| Crystal | Case | Method | Remark | Result |
|---|---|---|---|---|
| amorphous HfO₂ with 6.7 OH/nm² | reaction [CH3S]* + HfCl4 → Cl* + [CH3S]HfCl3 at a full inhibitor layer of methanethiol (bound by MeSH + OH* → CH3S* + H2O; 3.3 per nm²), less one molecule per cell,, 1.19 nm² periodic slab model | ωB97M-V//r²SCAN+rVV10 | not checked against measurements; one patch of a glass that a learned potential made | ΔE_r for non-interacting reactants going to non-interacting products 0.03 eV |
| Cu(111) (clean surface) | reaction [C6H5N]H* + Ru(EtCp)(NC4H4) → [C6H5N]Ru(NC4H4)* + EtCpH (Ru(EtCp)(NC4H4) = (ethylcyclopentadienyl)(pyrrolyl)ruthenium) at a full inhibitor layer of aniline (bound by aniline → C6H6N* + ½ H2; 5.4 per nm²), less one molecule per cell,, 1.48 nm² periodic slab model | optB88-vdW//r²SCAN+rVV10 | not checked against measurements; a lower path may exist; from a constrained structure, not a true saddle | transition-state energy relative to the separated reactants 5.45 eV; barrier height measured from the adsorbed state 6.23 eV |
| W(110) (clean surface) | reaction HfCp(OMe)3 → Hf(C5H5)(OMe)2* + OMe* (HfCp(OMe)3 = (cyclopentadienyl)trimethoxohafnium) at a full inhibitor layer of butanethiol (bound by BuSH → C4H9S* + ½ H2; 6.1 per nm²), less one molecule per cell,, 1.48 nm² periodic slab model | optB88-vdW//r²SCAN+rVV10 | not checked against measurements; from a constrained structure, not a true saddle; the inhibitors move aside, over an unknown barrier; the reference layer relaxed to a lower form | transition-state energy relative to the separated reactants 3.28 eV; barrier height measured from the adsorbed state 4.24 eV; shift of the transition-state energy by the inhibitor, inhibited less uninhibited surface, each at its best site 6.10 eV |
| Ru(0001) (clean surface) | reaction C4H7O2* + H2 → nPrCOOH + H* at a full inhibitor layer of butanoic acid (bound by nPrCOOH → C4H7O2* + ½ H2; 6.3 per nm²), A = 1.57 nm², P = 10 Pa | transition-state theory on optB88-vdW//r²SCAN+rVV10 | r2SCAN+rVV10 missed its lab check on layers' densities and losses | log10(net TOF / s⁻¹) at 150 °C, without competing reactions -9.6; log10(net TOF / s⁻¹) at 250 °C, without competing reactions -5.8; log10(net TOF / s⁻¹) at 350 °C, without competing reactions -3.4; log10(net TOF / s⁻¹) at 450 °C, without competing reactions -2.2 |
| pristine TiN(100) | (cyclopentadienyl)tris(dimethylamido)zirconium adsorbed on a full inhibitor layer of aniline (bound by aniline → C6H6N* + ½ H2; 4.5 per nm²), 1.78 nm² periodic slab model | rev-vdW-DF2//r²SCAN+rVV10 | not checked against measurements; its electronic state is in doubt | E_ads of the molecule (negative = bound) -0.52 eV |
| O-precovered Mo(110) (θ = 0.5 ML, threefold hollows, 2×1 structure) | reaction C4H9S* → C4H9* + S* at a full inhibitor layer of butanethiol (bound by BuSH → C4H9S* + ½ H2; 5.0 per nm²), 1.82 nm² periodic slab model | transition-state theory on rev-vdW-DF2//r²SCAN+rVV10 | r2SCAN+rVV10 missed its lab check on layers' densities and losses; with estimated vibrations | log10(k_f/s⁻¹) at 250 °C 4.2 |
| amorphous SiO₂ with 4.1 OH/nm² | MoCl5 adsorbed on a full inhibitor layer of (dimethylamino)dimethyl(3,3,3-trifluoropropyl)silane (bound by SiMe2(C2H4CF3)(NMe2) + H* → SiC5H10F3* + C2H7N; 2.1 per nm²), less one molecule per cell,, 1.45 nm² periodic slab model | transition-state theory on optB88-vdW//r²SCAN+rVV10 | not checked against measurements; one patch of a glass that a learned potential made; the slab has a lower form; with estimated vibrations | Arrhenius E_des for intact molecular desorption at 400 °C 1.04 eV; log10 of the first-order rate constant for molecular desorption in s⁻¹ at 250 °C 7.8; log10 of the first-order rate constant for molecular desorption in s⁻¹ at 400 °C 10.0; log10 of the first-order rate constant for molecular desorption in s⁻¹ at 550 °C 11.4 |
| a-WO₃ with 4.1 OH/nm² (W native oxide model) | reaction C4H10O3P* + H2O → BuPO3H2 + OH* at a full inhibitor layer of butylphosphonic acid (bound by BuPO3H2 + OH* → PC4H10O3* + H2O; 1.4 per nm²), 1.46 nm² periodic slab model | r²SCAN+rVV10 | this method missed its lab check on layers' densities and losses; one patch of a glass that a learned potential made | ΔE_rxn (separated reactants → adsorbed products) -0.07 eV; ΔE_r for non-interacting reactants going to non-interacting products 1.24 eV; by-product desorption energy 1.31 eV |
| β-Si3N4(0001) with 6.0 OH and 6.0 NH per nm², carrying the product of Mo(cht)(CO)3 → Mo(cht)(CO)2* + CO | H2 adsorbed, A = 1.50 nm², P = 10 Pa | transition-state theory on HSE06-D3(BJ)//r²SCAN+rVV10 | not checked against measurements; the precursor's own reaction is doubtful; the slab has a lower form | base-10 logarithm of the equilibrium fractional coverage of the intact adsorbate at 250 °C, without reactions -7.5 |